mono-THF adduct NbCl5(thf) dissociating in the gas phase to NbCl5 and free tetrahydrofuran, thf: tetrahydrofuran by PBE0-D3(BJ)//ωB97X-D3(BJ) (remark: not checked against measurements) => dissociation energy at 0 K 0.92 eV
an extra Ag atom in hydrogenated amorphous silicon nitride (SiN:H) with 20% H, charge +1, mean over cells' lowest sites by r²SCAN (remark: this method missed its lab check; the glass is a bond-switching model; the guest binds to a flaw of the glass in some cells) => distance from Ag to its nearest neighbor 2.07 Å
W substituting for Si at the coincidence interface of C54 TiSi2(001) with Si-terminated 3C-SiC(111), one solute atom per 0.59 nm², matched at 3:7 surface cells, rotated by 10.7°, SiC strained by 1.6% and 1%, with a the shortest axis and c the longest by PBEsol (remark: not checked against measurements; an idealized interface, with no sites tried inside the SiC) => energy change on moving the solute from a substitutional site in bulk TiSi2 to the most stable segregation site -2.56 eV
F diffusion along the Σ3 (111)[1-10] symmetric tilt grain boundary in fcc Cu by RPBE (remark: the same calculation in r2SCAN missed its lab check) => energy barrier for migration along [1-10] of the pair formed by F on a Cu site and a Cu vacancy 0.82 eV, energy barrier for migration along [11-2] of the pair formed by F on a Cu site and a Cu vacancy 0.82 eV, F interstitial migration barrier along [1-10] 0.20 eV, F interstitial migration barrier along [11-2] 0.20 eV
the aqueous cleavage of the Si-O bond of Si(OH)3-OTi(OH)3 (a cluster model of a silicate of Ti) by H3PO4, 3 further explicit waters, etchant at 1 mol/L, associative path by ωB97M-V/SMD//B3LYP-D4 (remark: this method missed its lab check; the metal has fewer neighbors than in many solids, so may react far more easily than its film; the metal may hold too few waters; forms with a further bridge, which can be much lower, were left out) => gas-phase electronic energy term in the Gibbs free energy barrier ΔG‡ at 25 °C 178.0 kJ/mol, implicit-solvent correction to the activation free energy at 25 °C -114.1 kJ/mol, ΔZPE‡ at 25 °C -3.9 kJ/mol, thermal enthalpy contribution to ΔG‡ at 25 °C 1.1 kJ/mol, −TΔS‡ at 25 °C -2.5 kJ/mol
diamond (C), pair made of a substitutional Be impurity and a substitutional Mg impurity (Be_C–Mg_C), charge -1, spin 1/2, about Cs symmetry, nucleus: Mg with 1 Be at 1.91 Å and 8 C at 1.94 to 2.57 Å, part of the defect, 2.01 Å from the atom with the most spin by DD-PBE0 on HSE06 geometries (remark: the isotropic part lacks core polarization) => ²⁵Mg Fermi contact term a_iso 9.85 MHz, axial component b of the ²⁵Mg hyperfine tensor (A∥ = A_iso + 2b) -3.62 MHz
non-crystalline In–Ga–Zn oxide with [In]:[Ga]:[Zn] = 10:1:1, H atom (neighbours In at 1.74 Å (which has 4 O); nearest O at 2.71 and 2.75 Å) at an O vacancy with one H 2.5 Å away (charge -1; as H on metal; the missing O was bonded to 3 In and 1 Ga; the metals nearest to the vacant site are Ga at 1.6 Å, In at 2.1 Å, In at 2.2 Å, In at 2.4 Å and In at 3.6 Å) by r²SCAN (remark: such values missed their lab check, which had only other elements; a learned potential made the glass; the structure isn't a minimum in HSE06; metals trap two of the electrons, and in HSE06 such forms are almost never as stable as charge +1) => quadrupolar coupling C_Q(²H) 0.057 MHz, EFG tensor asymmetry 0.02
H + W(CH3)6 → H2 + W(CH2)(CH3)5 (abstraction, gas phase) by transition-state theory with Eckart tunneling on PW6B95-D3(BJ)//ωB97X-D3(BJ) (remark: not checked against measurements) => log10 of the high-pressure-limit rate constant (cm³ molecule⁻¹ s⁻¹) at 100 °C -12.4, log10 of the high-pressure-limit rate constant (cm³ molecule⁻¹ s⁻¹) at 200 °C -12.0, log10 of the high-pressure-limit rate constant (cm³ molecule⁻¹ s⁻¹) at 300 °C -11.7, log10 of the high-pressure-limit rate constant (cm³ molecule⁻¹ s⁻¹) at 400 °C -11.5
near-interfacial V_O defect with one Cl atom added, a-HfO2 on a-SiO2, 2.7 Å into the amorphous HfO2 from interface 1 by r²SCAN (remark: one site in one model; includes a wider rearrangement of the stack; a lower structure may be missing; not checked against measurements) => ΔE_pass relative to Cl2 molecules, EF at mid-gap of a-HfO2 (negative = exothermic) -1.11 eV, energy change on passivation from HCl, evolving 1/2 H2, with the Fermi level at midgap of amorphous HfO2 (exothermic < 0) -0.14 eV
bare anatase TiO2(101), surface Ti atom (bonded to 5 O, and to N of the adsorbate; 0.7 Å below the adsorbate-free surface's top heavy atom) beside intact adsorbed N2H4, coverage 0.86 per nm² by r²SCAN+rVV10 => minimum Ti–O bond length 1.86 Å, Ti-O bond length (max) 2.02 Å, interatomic distance of the Ti-N bond (substrate to adsorbate) 2.22 Å
monoclinic HfO2 in P21/c, Ba on Hf's site next to F on O's site, on the O site with 3 Hf neighbours at a mean 2.08 Å, net spin 1 μB at charge +2 and 0 μB at charge +1 by HSE06 + one-dimensional multiphonon theory (remark: the host also self-traps holes; from an extrapolated curve; such values missed their lab check badly, and real capture can be far faster) => hole trapping cross-section at 300 K, direct multiphonon mechanism, trap charge +1 before capture 9.4e-18 cm², hole trapping cross-section at 150 K, direct multiphonon mechanism, trap charge +1 before capture 4e-19 cm², hole trapping cross-section at 450 K, direct multiphonon mechanism, trap charge +1 before capture 4.3e-17 cm², direct multiphonon hole capture coefficient at 300 K for the defect in charge state +1 6.2e-11 cm³/s, apparent activation energy Eσ for hole capture at charge +1, from the cross-section near 300 K 0.11 eV
Si vacancy with added 3 H near the interface of nitrided SiO2 on 4H-SiC(11-20), 2.2 Å into the 4H-SiC from interface 1 by TASK (remark: one site in one model; the same calculation in HSE06 missed its lab check) => position of the 0/-1 charge transition level relative to the valence-band maximum of 4H-SiC 1.24 eV
zinc-blende ZnS, substitutional N impurity at the S site (N_S) by HSE06 (remark: a lower state may be missing; a further charge may be stable; not checked against measurements) => lowest stable net charge -1 e
a-In-Zn-O (cation ratio In:Zn = 1:1), O atom (bonded to 3 In and 1 Zn; 3.70 Å from the defect) at an O vacancy (charge +2; the missing O was bonded to 1 In and 2 Zn; nearest metals Zn at 2.1 Å, Zn at 2.1 Å, In at 2.5 Å, In at 3.4 Å and Zn at 3.5 Å) by HSE06 on r²SCAN geometries (remark: such values missed their lab check; a learned potential made the glass) => nuclear quadrupole coupling constant C_Q of ¹⁷O 3.37 MHz
c-In2O3, pair made of a substitutional Al impurity at the In site and a substitutional Al impurity at the In site (Al_In–Al_In), charge +1, spin 1/2, on the In site with 6 O at a mean 2.18 Å and the In site with 6 O at a mean 2.19 Å, about C1 symmetry, nucleus: O with 1 Al at 1.88 Å and 2 In at 2.32 to 2.34 Å, with the most spin by r²SCAN on HSE06 geometries => ¹⁷O CQ -10.8 MHz, spin-up minus spin-down electron count in the atom's Voronoi cell 0.650 electrons
Ge (Fd-3m) with V on 3.12% of the Ge sites (1.4×10²¹ cm⁻³), periodic array of neutral dopants, at the undoped r2SCAN lattice, conduction band edge taken at L by r²SCAN (remark: not checked against measurements) => SOC correction to EV − EF in a rigid-band model of the pristine host at equal hole density 0.092 eV
the reaction Al(CH2CHCH2)I2* → AlI2* + CH2CHCH2* on Al-terminated Ni2Al3(10-11) by optB88-vdW//rev-vdW-DF2 (remark: this method puts whole depositions too far uphill) => reaction energy at infinite separation of the adsorbed species -0.11 eV
α-quartz SiO2 (0001), 9.7 F/nm², etch step (*O)2SiF2 + CF3(g) → (*O)SiF2(CF3) + *O• (CF3• breaking the Si-O back bond, from the Si side), 1.44 nm² cell by rev-vdW-DF2//r²SCAN+rVV10 (remark: not checked against measurements) => initial-state adsorption energy E_ads (negative values indicate binding) -0.12 eV, energy of the product relative to the separated reactants 2.42 eV
breaking of the Si-Ge bond in a cluster model of SiGe, SiH2(GeH3)-GeH3, on reaction with OH⁻ in the aqueous phase, 1 further explicit water, etchant at 1 mol/L, associative path by LC-ωPBE-D3(BJ)/SMD//B3LYP-D4 (remark: this method missed its lab check; the change with temperature is unreliable; with so few waters the barrier may be far off; ωB97M-V's barriers for Ge and SiGe are far above those from measured etch rates) => base-10 logarithm of the per-bond Eyring rate in s⁻¹ at 80 °C and an etchant concentration of 1 mol L⁻¹ 5.1
one lead atom on an unsupported 1T-HfSe2 monolayer with two selenium vacancies, one on each side, at the closest possible distance by rev-vdW-DF2 on r²SCAN+rVV10 geometries (remark: the same calculation in r2SCAN+rVV10 missed its lab check; the empty opening is metastable) => adsorption energy at the most stable site, relative to the isolated atom (positive = bound) 2.92 eV, most favorable site energy, adatom on the perfect sheet as reference -0.74 eV
Ge(100)-(2×1):OH,H (one OH and one H per dimer, same-side OH ordering along the row), recoil ejection of H from the surface, kick along the outward normal to the H atom, which has 1 H-Ge bond to the surface and lies 0.66 Å below the highest atom, 1.28 nm² cell at 0 K, one trajectory after a recoil of 3.303 eV by r²SCAN molecular dynamics => peak pull-back force F_max(H) 2.66 eV/Å, height gained by the hydrogen atom at the force maximum 0.53 Å, outgoing angle θ_out measured from the normal as the H gets clear of the surface 28 degrees, lateral kinetic energy of the H atom as it clears the surface 0.05 eV, kinetic energy of the substrate when H clears the surface 0.03 eV, Δr_max of the slab atoms as the ejected H comes clear 0.04 Å
a-Ga-Zn-O (cation ratio Ga:Zn = 1:2), O atom (bonded to 4 Zn at 1.93 to 2.04 Å), defect-free, quenched sample 5 by r²SCAN (remark: such values missed their lab check; a learned potential made the glass) => nuclear quadrupole coupling constant C_Q of ¹⁷O 3.41 MHz, EFG tensor asymmetry 0.48
sphalerite-type ZnS with Ca occupying 16.7% of the cation sublattice, stress-free, one quasi-random Zn40Ca8S48 cell by HSE06 on r²SCAN+rVV10 geometries (remark: not checked against measurements) => ΔE relative to wurtzite 11.8 meV per formula unit
Hf0.5Zr0.5O2 (orthorhombic, (100) orientation) on SiO2 (amorphous), O atom (bonded to 2 Si at 1.69 to 1.73 Å, 1 Zr at 2.47 Å and 1 Hf at 2.82 Å; 2.5 Å from the defect's centre; 0.3 Å into the amorphous SiO2 from the interface) at an O vacancy (charge +2; 0.4 Å into the orthorhombic Hf0.5Zr0.5O2 from the interface) in a stack by r²SCAN ΔSCF on HSE06 geometries (remark: atoms' shifts narrowly missed their lab check; one small model of the interface; the alloy is an ordered stand-in; includes this model's interface dipole) => O 1s core-level shift from the average line within undefected orthorhombic-phase Hf0.5Zr0.5O2 2.90 eV